According to DFT-PBEsol, antiperovskite Sc3InN in #221 (uniaxial strain ε = -2.4% along [110]) has a density of electronic states g(E) within roughly 0.2 eV on either side of the Fermi level of 0.451 states/eV per atom, a total energy per atom referenced to zero strain of 6.860 meV per atom and an applied uniaxial stress (σ > 0 for tension) of -5.452 GPa.
At the DFT-r2SCAN level, Sr3AlO in Pm-3m shows a density of electronic states g(E) within roughly 0.2 eV on either side of the Fermi level of 0.892 states/eV per atom, a Hill-averaged shear modulus GH of 19.89 GPa, a Hill Young's modulus EH of 51.75 GPa, an elastic stiffness constant C11 of 54.37 GPa, an elastic stiffness constant C12 of 37.84 GPa and an elastic stiffness constant C44 of 35.30 GPa.
At the rVV10 level, monoclinic ZrTiVS6 in #8 shows a density of electronic states g(E) within roughly 0.2 eV on either side of the Fermi level of 0.499 states/eV per atom, a spin polarization near EF of 90.22 % and a maximum local spin moment of 0.924 Bohr magnetons.
At the DFT-r2SCAN level, hexagonal CaYPt4Zn2 in #187 shows a density of electronic states g(E) within roughly 0.2 eV on either side of the Fermi level of 0.372 states/eV per atom.
According to r2SCAN+rVV10, cubic MnFe3 in #221 has a density of electronic states g(E) within roughly 0.2 eV on either side of the Fermi level of 0.619 states/eV per atom, an average Fermi velocity of 4.228 10⁵ m/s, a spin polarization near EF of -52.80 % and a maximum local spin moment of 3.598 Bohr magnetons.
At the optB86b-vdW level, hexagonal WCoGe in #186 shows a density of electronic states g(E) within roughly 0.2 eV on either side of the Fermi level of 0.958 states/eV per atom.
According to DFT-r2SCAN, tetragonal Y4ZrCu in #123 has a density of electronic states g(E) within roughly 0.2 eV on either side of the Fermi level of 1.116 states/eV per atom, an intraband plasma frequency ωp (isotropic average) of 2.703 eV, an ωp (basal plane) of 3.153 eV, a Drude plasma frequency for light polarized along c of 1.428 eV, a product of resistivity and electron mean free path, averaged over directions of 19.78 10⁻¹⁶ Ω m² and a product of resistivity and electron mean free path in the ab plane of 14.79 10⁻¹⁶ Ω m².
According to DFT-r2SCAN, HfV3C2N2 in Pmmm has a density of electronic states g(E) within roughly 0.2 eV on either side of the Fermi level of 0.557 states/eV per atom.
At the HISS level, monoclinic PtPdSe4 in #12 (biaxially strained by -0.75% in the (100) plane) shows a density of electronic states g(E) within roughly 0.2 eV on either side of the Fermi level of 0.180 states/eV per atom.
According to DFT (LDA), In4Se2S in R-3m (at 1.5 GPa) has a density of electronic states g(E) within roughly 0.2 eV on either side of the Fermi level of 0.408 states/eV per atom.
At the DFT-r2SCAN level, ZrIr2 in Cmmm (on the lattice of TiIr2) shows a density of electronic states g(E) within roughly 0.2 eV on either side of the Fermi level of 0.492 states/eV per atom.
According to DFT (LDA), Ru3Zn in I4/mmm has a density of electronic states g(E) within roughly 0.2 eV on either side of the Fermi level of 1.081 states/eV per atom and an average Fermi velocity of 3.841 10⁵ m/s.
At the DFT-r2SCAN level, orthorhombic Na2Pt3Te4 in #69 shows a density of electronic states g(E) within roughly 0.2 eV on either side of the Fermi level of 0.177 states/eV per atom.
At the rSCAN level, Y2PdAl6 in P-3m1 shows a density of electronic states g(E) within roughly 0.2 eV on either side of the Fermi level of 0.441 states/eV per atom.
According to DFT (LDA), tetragonal SrRh2As2 in #139 has a density of electronic states g(E) within roughly 0.2 eV on either side of the Fermi level of 0.647 states/eV per atom.
According to DFT-r2SCAN, orthorhombic IrCuAl2 in #67 has a density of electronic states g(E) within roughly 0.2 eV on either side of the Fermi level of 0.074 states/eV per atom.